{"formula": "thermal ALD of iridium films on the Ir(100) substrate by sequential exposures to [Ir(acac)3] and Si₂H₆", "case": "doses: 10 Pa for 2 s then 100 Pa for 10 s, with 5 s purges, acac: acetylacetonate", "xc": "a mean-field microkinetic model on rev-vdW-DF2 (worse than guessing on published processes)", "remark": "this model missed its lab check; the model has no sink for the precursor's carbon, so any that stays limits growth; saturation is unsure, as dense layers rebuild the surface; no growth of Ir, with solid SiO2 favoured; that may be false, as this functional puts deposition too far uphill", "net Ir growth per cycle (100 °C) [atoms/nm²]": 0.00}
{"formula": "amorphous In-Ga mixed oxide with a molar In-to-Ga ratio of 1:2", "case": "O atom (bonded to 3 In and 1 Ga at 1.88 to 2.51 Å), non-defective cell, melt-quench realization 3", "xc": "r2SCAN with semicore states", "remark": "such values missed their lab check; a learned potential made the glass; the sign means little, as η is near 1", "quadrupole coupling C_Q of ¹⁷O [MHz]": -1.92}
{"formula": "Hf₀.₅Zr₀.₅O₂ + 18.8 at.% Tm (cation basis), orthorhombic Pbca, antipolar, with 4.69% of O sites empty to balance the dopant charge", "case": "stress-free, Hf₁₃Zr₁₃Tm₆O₆₁ SQS supercell, one configuration", "xc": "GGA-PBEsol", "remark": "not checked against measurements; a more distorted form of the stress-free antipolar phase is lower", "shortest edge of the pseudocubic cell [Å]": 5.088, "middle edge of the pseudocubic cell [Å]": 5.127, "longest edge of the pseudocubic cell [Å]": 5.206}
{"formula": "a-In–Ga–Zn–O with cation ratio In:Ga:Zn = 3:2:1", "case": "O atom (bonded to 2 In, 1 Ga and 1 Zn; to 1 In, 1 Ga and 1 Zn without the defect; 3.46 Å from the defect) at an O vacancy holding one H (charge +1; as H on metal; the missing O was bonded to 1 In and 2 Ga; nearest metals Ga at 1.7 Å, Ga at 2.1 Å, In at 2.5 Å, Ga at 3.0 Å and Zn at 3.6 Å)", "xc": "r²SCAN", "remark": "not checked against measurements; a learned potential made the glass; without the cell's charged background, about 0.2 eV higher per unit of positive charge; with the core hole its sign may differ", "initial-state O 1s binding-energy shift (relative to its element's mean in the defect-free film) [eV]": 0.42, "initial-state O 1s binding-energy shift (relative to the same atom without the defect) [eV]": 0.03}
{"formula": "amorphous SiO₂ terminated with 2.1 OSiMe3 and 2.1 OH per nm²", "case": "surface O atom (bonded to H and Si, and to Hf of the adsorbate; 3.3 Å below the adsorbate-free surface's top heavy atom; one of 2 alike) beside intact adsorbed HfF4, θ = 0.69 nm⁻²", "xc": "PBEsol ΔSCF on r2SCAN+rVV10 geometries", "remark": "its lab check passed, but had no case like this; one small patch, and a learned potential made the glass; the surface is metastable, as it has a lower form", "core-level O 1s binding energy (from the vacuum level of the adsorbate-free surface, calibrated to one measured line) [eV]": 538.51, "core-level O 1s binding-energy shift (relative to the substrate's own line) [eV]": 0.97}
{"formula": "diffusion of the pair of substitutional P and a vacancy on Si sites along the (211) twin boundary in C11b MoSi2", "xc": "GGA-PBEsol", "remark": "not checked against measurements", "segregation energy from the same defect in bulk MoSi2 (negative if bound) [eV]": -0.86}
{"formula": "gas-phase ligand exchange VOCl3 + Al(N(CH3)2)3 → VO(N(CH3)2)Cl2 + Al(N(CH3)2)2Cl", "xc": "PBE0-D3(BJ) on a saddle from the learned potential OrbMol-v2", "remark": "not checked against measurements; DFT didn't confirm this saddle", "transition-state electronic energy relative to the separated reactants (singlet path, step 2 of 2) [kJ/mol]": -122.3}
{"formula": "zinc-blende GaAs", "sg": "F-43m", "case": "interstitial Be, in the lowest form on its migration path", "xc": "GGA-PBEsol", "remark": "the same calculation in r2SCAN missed its lab check", "relaxation volume (charge +2, Fermi level at the valence band top) [Å³]": 11.5, "relaxation volume (charge +2, Fermi level at the conduction band bottom) [Å³]": 45.7}
{"formula": "oxidation of the Si–Si bond in the silicon cluster model SiF₃-SiH₂SiH₃ by HO₂⁻ in aqueous solution", "case": "3 extra explicit H2O, [etchant] = 1 M, multistep oxidation pathway", "xc": "PBE0-D3(BJ)/SMD//B3LYP-D4", "remark": "this method missed its lab check; no saddle was found, so a constrained structure stands in for it", "Gibbs energy of the first transition state relative to the separated reactants (Si-O forms and H transfer, 25 °C) [kJ/mol]": 23.2}
{"formula": "CH₃CH(CH₂)CH₃ adlayer on the Al/Cu-terminated (101) surface of θ-CuAl₂", "case": "lateral cell area: 1.41 nm²", "xc": "rev-vdW-DF2", "remark": "not checked against measurements; the surface itself rearranges", "mean formation energy per adsorbate (5.0 per nm², against CH4(g) and H2(g)) [eV]": 2.28, "mean formation energy per adsorbate (5.7 per nm², against CH4(g) and H2(g)) [eV]": 2.64}
{"formula": "anatase TiO2", "sg": "I41/amd", "case": "vanadium (V, which isn't a vacancy) on Ti's site, charge -1, spin 1, about C2v symmetry, nucleus: Ti with 6 O at 1.93 to 2.01 Å, 3.0 Å from the atom with the most spin, mean of 2 alike", "xc": "HSE", "remark": "hardly checked against measurements for such a metal", "isotropic ⁴⁷Ti hyperfine coupling a [MHz]": -2.04, "axial ⁴⁷Ti hyperfine coupling b (A∥ = a + 2b) [MHz]": -0.15}
{"formula": "CW₂", "sg": "P3̄1m", "case": "migration of the Ir interstitial", "xc": "r²SCAN", "Bader charge of Ir (at the transition state) [e]": -0.74, "magnetic moment of Ir (at the transition state) [μB]": 0, "relaxation volume (at the transition state) [Å³]": 16.0, "shortest Ir-C distance (at the transition state) [Å]": 2.24, "shortest Ir-W distance (at the transition state) [Å]": 2.36}
{"formula": "amorphous In-Zn mixed oxide with a molar In-to-Zn ratio of 1:5", "case": "O atom (bonded to 1 In and 3 Zn at 1.92 to 2.17 Å), non-defective cell, melt-quench realization 3", "xc": "r2SCAN with semicore states", "remark": "such values missed their lab check; a learned potential made the glass", "quadrupole coupling C_Q of ¹⁷O [MHz]": 2.55}
{"formula": "3C-CSi", "sg": "F4̄3m", "case": "vanadium substituting for Si, spin magnetic moments of 0 and 1 μB in charge states +1 and 0, respectively", "xc": "r²SCAN", "remark": "such values missed their lab check", "emission width at 0 K (hole capture at charge 0) [eV]": 0.39}
{"formula": "diffusion of Ru along a Σ9 (114)[11̄0] symmetrical tilt grain boundary in body-centred cubic Mo", "xc": "RPBE", "remark": "the same calculation in r2SCAN missed its lab check", "activation energy including any defect formation (along [1-10]) [eV]": 2.04, "activation energy including any defect formation (along [22-1]) [eV]": 2.90, "activation energy in the easiest direction minus the bulk's [eV]": -1.45, "activation energy in the easiest direction minus the bulk's, plus the segregation energy [eV]": -2.52}
{"formula": "PtSSe/PtS₂ heterobilayer (top/bottom) in AbC/BaC stacking, upper layer Se-Pt-S bottom to top", "case": "site order bottom to top, uppercase = anion, coherently strained layers", "xc": "optB86b-vdW", "remark": "not checked against measurements", "electrostatic potential step (vacuum above minus below) [mV]": -600.5, "interlayer shear mode of rigid layers [cm-1]": 17.7, "interlayer breathing mode of rigid layers [cm-1]": 28.1}
{"formula": "Fe-for-Ti substitution at the (110) 180° domain wall of tetragonal PbTiO₃", "case": "under SrTiO₃ epitaxial constraint on a and b, charge state -1, defect at (0.5, 0.5, 0.5) in paraelectric-cell coordinates, wall area per defect 91 Å²", "xc": "r2SCAN on r2SCAN+rVV10 geometries", "remark": "not checked against measurements; uncorrected for its images' field, which can attract the wall", "binding energy to the wall (positive if they attract) [eV]": 0.027, "size of its energy difference between the two domains [eV]": 0.000}
{"formula": "Mo/o-Hf₀.₅Zr₀.₅O₂/Mo stack in short circuit ((001)-oriented Pca2_1 film, (110)-oriented metal)", "case": "8 cation planes thick, ordered alloy, bcc Mo strained to fit the film, abrupt single-domain model, polarization counted from cubic fluorite, with Mg in place of all the outermost cations and 1 O removed for each outermost cation at its top interface, polarized away from the top interface", "xc": "r2SCAN+rVV10", "remark": "the same calculation in HSE06 missed its lab check; the film became distorted at an interface", "electron barrier (interface that the polarization points away from) [eV]": 2.49, "electron barrier (interface that the polarization points toward) [eV]": 1.39, "hole barrier (interface that the polarization points away from) [eV]": 2.12, "hole barrier (interface that the polarization points toward) [eV]": 3.22}
{"formula": "amorphous HfO₂/monolayer WS₂ stack", "case": "O vacancy (charge +2; 1.1 Å into the amorphous HfO2 from the interface; nearest its centre are O at 1.1 Å, Hf at 1.9 Å and Hf at 2.5 Å) in a stack", "xc": "PBEsol on HSE06+D3(BJ) geometries", "remark": "atoms' shifts narrowly missed their lab check; one small model of the interface; atoms move off their sites; the defect has rebonded away from its first site", "initial-state O 1s binding-energy shift caused by the defect (one atom 1.1 Å from the defect's centre) [eV]": 1.05, "initial-state Hf 4f binding-energy shift caused by the defect (one atom 1.9 Å from the defect's centre) [eV]": 0.89, "initial-state Hf 4f binding-energy shift caused by the defect (one atom 2.5 Å from the defect's centre) [eV]": 0.89, "initial-state O 1s binding-energy shift caused by the defect (one atom 2.7 Å from the defect's centre) [eV]": 0.55, "initial-state S 2p binding-energy shift caused by the defect (one atom 2.9 Å from the defect's centre) [eV]": 0.31, "initial-state O 1s binding-energy shift caused by the defect (one atom 3.0 Å from the defect's centre) [eV]": 0.39}
{"formula": "wurtzite GaN", "case": "Fe–F complex (FeGa–FN), charge +1, spin 2, about Cs symmetry, nucleus: Ga with 4 N at 1.94 to 1.95 Å, 3.01 Å from the atom with the most spin, mean of 2 alike", "xc": "HSE", "remark": "the isotropic part lacks core polarization", "isotropic ⁶⁹Ga hyperfine coupling a [MHz]": 8.55, "axial ⁶⁹Ga hyperfine coupling b (A∥ = a + 2b) [MHz]": 0.87}
{"formula": "NH₂* + O* → NH* + OH* on RuAl(110) (Al/Ru termination)", "xc": "harmonic transition-state theory on optB88-vdW//rev-vdW-DF2", "remark": "the same calculation in rev-vdW-DF2 missed its lab check on barriers", "log10 of the forward rate constant in s⁻¹ (200 °C, per site at unit coverages)": 3.5, "log10 of the forward rate constant in s⁻¹ (300 °C, per site at unit coverages)": 5.2, "log10 of the forward rate constant in s⁻¹ (400 °C, per site at unit coverages)": 6.4, "log10 of the backward rate constant in s⁻¹ (300 °C, per site at unit coverages)": 4.5}
{"formula": "amorphous In-Ga mixed oxide with a molar In-to-Ga ratio of 1:5", "case": "H atom (neighbours Ga at 1.71 Å (which has 4 O), In at 1.80 Å (4 O); nearest O at 2.25 and 2.37 Å) at interstitial H (charge -1; as H on metal; nearest metals Ga at 1.7 Å, In at 1.8 Å, Ga at 2.3 Å, In at 2.8 Å and Ga at 3.6 Å)", "xc": "HSE06 on r2SCAN geometries", "remark": "such values missed their lab check, which had only other elements; a learned potential made the glass; usually not the lowest form at this charge", "quadrupole coupling C_Q of ²H [MHz]": 0.076, "field-gradient asymmetry η": 0.28}
{"formula": "wurtzite AlN", "case": "vacancy–Ge complex (VAl–GeAl), charge 0, spin 1, about C1 symmetry, nucleus: Ge with 4 N at 1.79 to 1.90 Å, part of the defect, 3.75 Å from the atom with the most spin", "xc": "HSE", "remark": "the isotropic part lacks core polarization", "isotropic ⁷³Ge hyperfine coupling a [MHz]": 0.33, "axial ⁷³Ge hyperfine coupling b (A∥ = a + 2b) [MHz]": 0.03}
{"formula": "AlCl₃ adsorbate on the CoAl(110) slab with mixed Al–Co termination and a pre-existing Cl adlayer of 6.6 atoms/nm²", "case": "lateral cell area: 0.91 nm²", "xc": "rev-vdW-DF2", "remark": "this method missed its lab check on clean surfaces; the layer rearranges into a higher form than its reference, and a lower one may exist; an adsorbed state may be short-lived; it may split as it lands", "change in adsorption energy from the clean surface (positive if weaker) [eV]": 1.00}